Computed values

transition-state theory on HSE06-D3(BJ)//r²SCAN+rVV10 gives the reaction Mo(PhEt)2 → Mo(PhEt)* + PhEt (Mo(PhEt)2 = bis(ethylbenzene)molybdenum) on clean amorphous Al2O3 (surface cell area 1.11 nm², p = 10 Pa) (remark: r2SCAN+rVV10 missed its lab check on sticking probabilities; a lower path may exist; from a constrained structure, not a true saddle; one patch of a glass that a learned potential made; with estimated vibrations) a log10 of the reaction probability per impingement at T = 250 °C of -3.5.
rev-vdW-DF2//r²SCAN+rVV10 predicts that the reaction [C6H5N]H* + ZnEt2 → [C6H5N]ZnEt* + C2H6 (ZnEt2 = diethylzinc) at a full inhibitor layer of aniline (bound by aniline + OH* → C6H6N* + H2O; 4.2 per nm²) on amorphous HfO2 with 6.7 OH/nm² (simulation cell cross-section 1.19 nm²) (remark: not checked against measurements; one patch of a glass that a learned potential made) has a TS energy relative to separated reactants of 1.25 eV, an activation energy Ea referenced to the adsorbed state of 1.71 eV, an energy of the adsorbed products relative to the separated reactants of -0.23 eV and a ΔE_rxn (separated reactants → separated products) of -0.22 eV.
r²SCAN+rVV10 predicts that the reaction [C6H6N]* + Al(iBu)3 → iBu* + [C6H6N]Al(iBu)2* (Al(iBu)3 = triisobutylaluminium) at a full inhibitor layer of aniline (bound by aniline → C6H6N* + ½ H2; 1.9 per nm²) on clean (0001) facet of Ru (simulation cell cross-section 1.57 nm²) (remark: not checked against measurements; a higher saddle may lie on the way; an unconfirmed saddle) has a TS energy relative to separated reactants of -1.40 eV and an activation energy Ea referenced to the adsorbed state of 0.58 eV.
transition-state theory on optB88-vdW//r²SCAN+rVV10 predicts that the reaction WCl5 → WCl4* + Cl* at a full inhibitor layer of aniline (bound by aniline → C6H6N* + ½ H2; 2.7 per nm²) on clean (110) facet of W (surface cell area 1.48 nm², p = 10 Pa) (remark: not checked against measurements; may include the layer's own decomposition; other bonds change too; the adsorbed precursor is ionized, so this holds only at about one per cell; the product can fall back, so it assumes a further step that takes 1 s; with estimated vibrations) has a log10 of the site-normalized net reaction rate in s⁻¹ at 250 °C, with competing channels neglected of 4.1.
transition-state theory on HSE06-D3(BJ)//r²SCAN+rVV10 predicts that the reaction [C2H5O]* + Ru(tmm)(CO)3 → [C2H5O]Ru(tmm)(CO)2* + CO (Ru(tmm)(CO)3 = tricarbonyl(trimethylenemethane)ruthenium) at a full inhibitor layer of ethanol (bound by EtOH + OH* → C2H5O* + H2O; 3.4 per nm²) on amorphous MoO3 with 4.1 OH per nm² (a model of molybdenum's native oxide) (1.46 nm² cell, gas at 10 Pa) (remark: not checked against measurements; a higher saddle may lie on the way; a structure isn't fully relaxed; no saddle was found; one patch of a glass that a learned potential made; the products lie above the transition state; with estimated vibrations) has a log10 of the site-normalized net reaction rate in s⁻¹ at 150 °C, with competing channels neglected of -13.7, a log10 of the site-normalized net reaction rate in s⁻¹ at 250 °C, with competing channels neglected of -10.8 and a log10 of the site-normalized net reaction rate in s⁻¹ at 350 °C, with competing channels neglected of -8.7.
transition-state theory on rev-vdW-DF2//r²SCAN+rVV10 predicts that Mo(CO)6 adsorbed on a full inhibitor layer of thiophene (bound by thiophene → C4H3S* + ½ H2; 3.9 per nm²), less one molecule per cell, on clean (100) surface of TiN (simulation cell cross-section 1.78 nm²) (remark: not checked against measurements; with estimated vibrations) has an Arrhenius activation energy of molecular desorption at 250 °C of 0.77 eV, a log10[k_des,mol (s⁻¹)] at 150 °C of 9.7, a log10[k_des,mol (s⁻¹)] at 250 °C of 11.4 and a log10[k_des,mol (s⁻¹)] at 350 °C of 12.6.
HSE06-D3(BJ)//r²SCAN+rVV10 gives the reaction Ru(EtCp)(dmpd) → C14H19Ru* + H* (by C-H scission; Ru(EtCp)(dmpd) = (2,4-dimethylpentadienyl)(ethylcyclopentadienyl)ruthenium) on amorphous WO3 with 4.1 OH per nm² (a model of tungsten's native oxide) (1.46 nm² cell) (remark: not checked against measurements; its electronic state is in doubt; one patch of a glass that a learned potential made) a ΔE, separated reactants → adsorbed products, annealed surface of -0.21 eV.
HSE06-D3(BJ)//r²SCAN+rVV10 predicts that tetrakis(dimethylamido)hafnium adsorbed on a full inhibitor layer of pinacolborane (bound by HBpin + H* → BC6H12O2* + H2; 1.7 per nm²), less one molecule per cell, on a-Si3N4 with 4.3 NH2/nm² and 4.3 NH/nm² (simulation cell cross-section 1.16 nm²) (remark: not checked against measurements; crowded by its periodic images; one patch of a glass that a learned potential made; the slab has a lower form) has a molecular E_ads, negative for exothermic adsorption of -1.31 eV.
transition-state theory on rev-vdW-DF2//r²SCAN+rVV10 predicts that the reaction Ru(EtCp)2 → C14H17Ru* + H* (by C-H scission, and then H2O leaves to the gas; Ru(EtCp)2 = bis(ethylcyclopentadienyl)ruthenium) at a full inhibitor layer of (dimethylamino)trimethylsilane (bound by SiMe3(NMe2) + H* → SiC3H9* + C2H7N; 2.8 per nm²) on wurtzite CoO(0001) with 5.7 bridging OH per nm² (a model of cobalt's native oxide) (1.40 nm² cell, gas at 10 Pa) (remark: not checked against measurements; from a constrained structure, not a true saddle; the highest top is that of the by-product's leaving; the true top may be higher; this method nearly closes the oxide's gap; with estimated vibrations) has an Ea(from adsorbed state, 250 °C) in the Arrhenius rate law of 2.77 eV, a log10 of the surface reaction rate constant relative to the adsorbed state, k in s⁻¹, T = 250 °C of -13.5 and a log10 of the reaction probability per impingement at T = 250 °C of -27.5.
r²SCAN+rVV10 gives bis(ethylcyclopentadienyl)ruthenium adsorbed on bare tetragonal W2N(001) (β-Mo2N structure type) (simulation cell cross-section 1.46 nm²) (remark: crowded by its periodic images; the adsorbed molecule has a nearly broken bond; the slab has a lower form) a μ_cell(after adsorption) − μ_cell(before adsorption), positive for the positive end outward of 0.43 e Å, a change in work function upon adsorption of -0.55 eV, a vibrational zero-point term in the adsorption energy of -0.27 eV and a harmonic ΔS of adsorption at 250 °C and 1 bar of -227 J/(mol K).
transition-state theory on r²SCAN+rVV10 gives the reaction MoO2(acac)2 → MoO2(acac)* + acac* (MoO2(acac)2 = bis(acetylacetonato)dioxomolybdenum) on clean (111) facet of Cu (surface cell area 1.48 nm², p = 10 Pa) (remark: this method missed its lab check on sticking probabilities; a higher saddle may lie on the way; crowded by its periodic images; the product can fall back, so it assumes a further step that takes 1 s; the saddle may be that of another motion; with estimated vibrations) a log10 of the site-normalized net reaction rate in s⁻¹ at 150 °C, with competing channels neglected of -6.0, a log10 of the site-normalized net reaction rate in s⁻¹ at 250 °C, with competing channels neglected of -5.2, a log10 of the site-normalized net reaction rate in s⁻¹ at 350 °C, with competing channels neglected of -4.6 and a log10 of the site-normalized net reaction rate in s⁻¹ at 450 °C, with competing channels neglected of -4.6.
transition-state theory on r²SCAN+rVV10 predicts that the reaction O-[C6H15Si]* + HfCl4 → O-HfCl3* + [C6H15Si]Cl at a full inhibitor layer of (tert-butyl)(dimethylamino)dimethylsilane (bound by SiMe2(tBu)(NMe2) + H* → SiC6H15* + C2H7N; 2.1 per nm²), less one molecule per cell, on amorphous SiO2 with 4.1 OH per nm² (1.45 nm² cell, gas at 10 Pa) (remark: not checked against measurements; one patch of a glass that a learned potential made; the slab has a lower form; with estimated vibrations) has a log10 of the site-normalized net reaction rate in s⁻¹ at 150 °C, with competing channels neglected of -14.7, a log10 of the site-normalized net reaction rate in s⁻¹ at 250 °C, with competing channels neglected of -11.9 and a log10 of the site-normalized net reaction rate in s⁻¹ at 350 °C, with competing channels neglected of -10.2.